DFT results

crystal & system & method & remark & result \\
\hline
formation of SiF$_{3}$(OCH$_{3}$) and H$_{2}$O from SiF$_{3}$(CH$_{3}$) and H$_{2}$O$_{2}$ in aqueous solution & undissociated molecules at 1 mol/L in pure water, no explicit solvent & ωB97M-V/C-PCM//B3LYP-D4 & checked against only a few measurements & Gibbs free energy of reaction at 25 °C -309.6 kJ/mol \\
formation of SiH$_{3}$(OH) and SiF(OH)(OSiH$_{3}$)(NHSiH$_{3}$) from HF and Si(OH)(OSiH$_{3}$)$_{2}$(NHSiH$_{3}$) in aqueous solution & undissociated molecules at 1 mol/L in pure water, no explicit solvent & DLPNO-CCSD(T)/CBS//B3LYP-D4 plus ωB97M-V/SMD solvation & checked against only a few measurements; the continuum hydrates HF too weakly & Gibbs free energy of reaction at 25 °C -28.7 kJ/mol \\
formation of CH$_{3}$COOH and SiH$_{2}$F(OGeH$_{3}$) from CH$_{3}$C(O)OOH and SiH$_{2}$F(GeH$_{3}$) in aqueous solution & undissociated molecules at 1 mol/L in pure water, no explicit solvent & DLPNO-CCSD(T)/CBS//B3LYP-D4 plus ωB97M-V/SMD solvation & checked against only a few measurements & Gibbs free energy of reaction at 25 °C -472.8 kJ/mol \\
formation of CH$_{3}$COOH and SiHF(SiH$_{3}$)(OSiH$_{3}$) from CH$_{3}$C(O)OOH and SiHF(SiH$_{3}$)$_{2}$ in aqueous solution & undissociated molecules at 1 mol/L in pure water, no explicit solvent & r2SCAN-D4/SMD//B3LYP-D4 & checked against only a few measurements & Gibbs free energy of reaction at 25 °C -509.1 kJ/mol \\
formation of GeH$_{4}$ and GeF(OH)(GeH$_{3}$)$_{2}$ from H$_{2}$O and GeF(GeH$_{3}$)$_{3}$ in aqueous solution & undissociated molecules at 1 mol/L in pure water, no explicit solvent & ωB97M-V/C-PCM//B3LYP-D4 & checked against only a few measurements & Gibbs free energy of reaction at 25 °C -13.5 kJ/mol \\
the aqueous reaction NH2OH + Mo(O)2(OH)(OMo(O)2(OH)) → Mo(O)2(OH)(ONH2) + Mo(O)2(OH)2 & undissociated molecules at 1 mol/L in pure water, no explicit solvent & ωB97M-V/SMD//B3LYP-D4 & checked against only a few measurements & Gibbs free energy of reaction at 25 °C -22.9 kJ/mol; reaction electronic energy -22.0 kJ/mol \\
H$_{3}$PO$_{4}$(aq) + Si(OH)$_{3}$(OSiF$_{3}$)(aq) → Si(OH)$_{3}$(OP(O)(OH)$_{2}$)(aq) + SiF$_{3}$(OH)(aq) & undissociated molecules at 1 mol/L in pure water, no explicit solvent & ωB97M-V/C-PCM//B3LYP-D4 & checked against only a few measurements & Gibbs free energy of reaction at 25 °C 6.2 kJ/mol \\
the aqueous reaction H2O2 + GeF(GeH3)3 → H2O + GeF(GeH3)2(OGeH3) & undissociated molecules at 1 mol/L in pure water, no explicit solvent & LC-ωPBE-D3(BJ)/SMD//B3LYP-D4 & checked against only a few measurements & Gibbs free energy of reaction at 25 °C -363.7 kJ/mol \\
the aqueous reaction H3PO4 + Si(OH)3(OBF(OH)) → P(O)(OH)2(OBF(OH)) + Si(OH)4 & undissociated molecules at 1 mol/L in pure water, no explicit solvent & DLPNO-CCSD(T)/CBS//B3LYP-D4 plus ωB97M-V/SMD solvation & checked against only a few measurements & Gibbs free energy of reaction at 25 °C 7.9 kJ/mol \\
the aqueous reaction H2O2 + GeH3(OH) → H2O + GeH3(OOH) & undissociated molecules at 1 mol/L in pure water, no explicit solvent & PBE0-D3(BJ)/SMD//B3LYP-D4 & checked against only a few measurements & Gibbs free energy of reaction at 25 °C 8.1 kJ/mol \\
formation of SiH$_{3}$(OH) and GeF(OH)$_{3}$ from H$_{2}$O and GeF(OH)$_{2}$(OSiH$_{3}$) in aqueous solution & undissociated molecules at 1 mol/L in pure water, no explicit solvent & LC-ωPBE-D3(BJ)/SMD//B3LYP-D4 & checked against only a few measurements & Gibbs free energy of reaction at 25 °C -1.7 kJ/mol \\
formation of H$_{2}$ and GeHF(OH)(GeH$_{3}$) from HF and GeH$_{2}$(OH)(GeH$_{3}$) in aqueous solution & undissociated molecules at 1 mol/L in pure water, no explicit solvent & LC-ωPBE-D3(BJ)/SMD//B3LYP-D4 & checked against only a few measurements; the continuum hydrates HF too weakly & Gibbs free energy of reaction at 25 °C -47.7 kJ/mol \\
exchange reaction Hf(OH)$_{3}$(OHf(OH)$_{3}$) + H$_{3}$PO$_{4}$ → P(O)(OH)$_{2}$(OHf(OH)$_{3}$) + Hf(OH)$_{4}$ in aqueous medium & undissociated molecules at 1 mol/L in pure water, no explicit solvent & ωB97M-V/C-PCM//B3LYP-D4 & checked against only a few measurements & Gibbs free energy of reaction at 25 °C -9.7 kJ/mol \\
aqueous reaction H2O + H16OSi10 (SMILES O[Si]12[SiH2][SiH]3[SiH2][SiH]([SiH2][SiH]([SiH2]3)[SiH2]1)[SiH2]2) → H18O2Si10 (SMILES O[Si]1(O)[SiH2][SiH]2[SiH2][SiH]([SiH3])[SiH2][SiH]([SiH2]2)[SiH2]1) & undissociated molecules at 1 mol/L in pure water, no explicit solvent & ωB97M-V/C-PCM//B3LYP-D4 & checked against only a few measurements & Gibbs free energy of reaction at 25 °C -61.9 kJ/mol \\
formation of H$_{2}$ and GeF(OH)(GeH$_{3}$)$_{2}$ from HF and GeH(OH)(GeH$_{3}$)$_{2}$ in aqueous solution & undissociated molecules at 1 mol/L in pure water, no explicit solvent & PBE0-D3(BJ)/SMD//B3LYP-D4 & checked against only a few measurements; the continuum hydrates HF too weakly & Gibbs free energy of reaction at 25 °C -42.6 kJ/mol \\
formation of GeH$_{2}$F(OH) and SH(GeH$_{3}$) from HF and S(GeH$_{3}$)(GeH$_{2}$OH) in aqueous solution & undissociated molecules at 1 mol/L in pure water, no explicit solvent & ωB97M-V/SMD//B3LYP-D4 & checked against only a few measurements; the continuum hydrates HF too weakly & Gibbs free energy of reaction at 25 °C -23.8 kJ/mol; reaction electronic energy -11.6 kJ/mol \\
formation of CH$_{4}$ and Si(OH)(CH$_{3}$)$_{3}$ from Si(CH$_{3}$)$_{4}$ and H$_{2}$O in aqueous solution & undissociated molecules at 1 mol/L in pure water, no explicit solvent & ωB97M-V/C-PCM//B3LYP-D4 & checked against only a few measurements & Gibbs free energy of reaction at 25 °C -106.6 kJ/mol \\
formation of CH$_{3}$COOH and Ge(SiH$_{3}$)(OSiH$_{3}$)$_{3}$ from CH$_{3}$C(O)OOH and Ge(SiH$_{3}$)$_{2}$(OSiH$_{3}$)$_{2}$ in aqueous solution & undissociated molecules at 1 mol/L in pure water, no explicit solvent & DLPNO-CCSD(T)/CBS//B3LYP-D4 plus ωB97M-V/SMD solvation & checked against only a few measurements & Gibbs free energy of reaction at 25 °C -465.6 kJ/mol \\
formation of H$_{2}$O and Ge(OH)(SiH$_{3}$)$_{3}$ from H$_{2}$O$_{2}$ and GeH(SiH$_{3}$)$_{3}$ in aqueous solution & undissociated molecules at 1 mol/L in pure water, no explicit solvent & r2SCAN-D4/SMD//B3LYP-D4 & checked against only a few measurements & Gibbs free energy of reaction at 25 °C -337.1 kJ/mol \\
aqueous reaction HF + H8F2O5Si5 (SMILES F[Si]1(F)O[SiH2]O[SiH2]O[SiH2]O[SiH2]O1) → SiF3(OSiH2OSiH2OSiH2OSiH2OH) & undissociated molecules at 1 mol/L in pure water, no explicit solvent & DLPNO-CCSD(T)/CBS//B3LYP-D4 plus ωB97M-V/SMD solvation & checked against only a few measurements; the continuum hydrates HF too weakly & Gibbs free energy of reaction at 25 °C 8.0 kJ/mol \\
reaction producing YF$_{2}$(OH)(H$_{2}$O) plus Y(OH)$_{3}$(H$_{2}$O) from Y(OH)$_{2}$(OYF(OH)(H$_{2}$O))(H$_{2}$O) and HF in aqueous medium & undissociated molecules at 1 mol/L in pure water, no explicit solvent & LC-ωPBE-D3(BJ)/SMD//B3LYP-D4 & checked against only a few measurements; the continuum hydrates HF too weakly & Gibbs free energy of reaction at 25 °C -32.0 kJ/mol \\
reaction H2O + Ge(OH)3(OGeF(OH)2) → GeF(OH)3 + Ge(OH)4 in aqueous solution & in pure water, 1 M undissociated molecules, continuum solvation only & LC-ωPBE-D3(BJ)/SMD//B3LYP-D4 & checked against only a few measurements & Gibbs free energy of reaction at 25 °C -7.7 kJ/mol \\
formation of SiF$_{3}$(ONH$_{2}$) and SiH$_{3}$(NH$_{2}$) from SiF$_{3}$(NHSiH$_{3}$) and NH$_{2}$OH in aqueous solution & undissociated molecules at 1 mol/L in pure water, no explicit solvent & ωB97M-V/SMD//B3LYP-D4 & checked against only a few measurements & Gibbs free energy of reaction at 25 °C -12.3 kJ/mol; reaction electronic energy -9.1 kJ/mol \\
the aqueous reaction HF + SiHF3 → SiF4 + H2 & undissociated molecules at 1 mol/L in pure water, no explicit solvent & r2SCAN-D4/SMD//B3LYP-D4 & checked against only a few measurements; the continuum hydrates HF too weakly & Gibbs free energy of reaction at 25 °C -107.9 kJ/mol \\